Crystal; Case; Method; Remark; Result
a-InGaZnO (In:Ga:Zn = 2:1:1); "O atom (bonded to 3 In; 2.70 Å from the defect) at interstitial H (charge -1; as a hydroxyl; nearest metals Ga at 2.4 Å, Ga at 2.7 Å, In at 2.7 Å, Ga at 2.8 Å and Ga at 3.1 Å)"; HSE06 on r2SCAN geometries; "such values missed their lab check; a learned potential made the glass; the structure isn't a minimum in HSE06; it may ionize in a larger cell; metals trap two of the electrons, and in HSE06 such forms are almost never as stable as charge +1"; electric quadrupole coupling constant C_Q of the O-17 nucleus 3.90 MHz
C_Si in the surface plane of C54-TiSi2(111) (Si termination); a < b < c setting, C relaxes off-site; rev-vdW-DF2; the clean surface is partly reconstructed; "height of C relative to the top atomic plane of the clean surface -0.70 angstrom; shift of C from its lattice site 1.00 angstrom; d_min(C–Si) 1.86 angstrom; d_min(C–Ti) 2.25 angstrom; QTAIM charge of C -2.12 e; Δr_max (host atoms) 0.31 angstrom"
GaN (0001) face bearing H2O on one in four first-layer Ga atoms and OH on all the others, once it has adsorbed 7.6 HCl/nm²; 1.05 nm² slab cell; r2SCAN+rVV10; "a rebuilt layer, which a real surface needn't reach; from a provisional projection; the polar slab has an unscreened field; the starting surface has a lower form"; "average Ga-N back-bond ICOHP before surface modification (bonds that stay intact, surface Ga that receives 1 added Cl) -5.71 eV; ⟨ICOHP⟩ of intact Ga–N backbonds, after modification, surface Ga with 1 added Cl -5.59 eV"
breaking of the Si-C bond in a cluster model of SiC or SiCO, Si(OH)3-CH2SiH3, through acid hydrolysis with H3O⁺ in water; 1 further explicit water, etchant at 1 mol/L, dissociative path; DLPNO-CCSD(T)/CBS//B3LYP-D4 plus ωB97M-V/SMD solvation; "this method missed its lab check; with so few waters the separated reactants lie too high, so the etchant seems too reactive"; "ΔG‡(25 °C, largest rise from reactants or any earlier minimum) 156.6 kJ/mol; per-bond log10 TST rate (rate in s⁻¹) for 1 M etchant at T = 25 °C -14.6"